Simulation summary

rhombohedral As2S2Se in R3m; rev-vdW-DF2 (remark: without LO-TO splitting); top optical phonon: 303 cm-1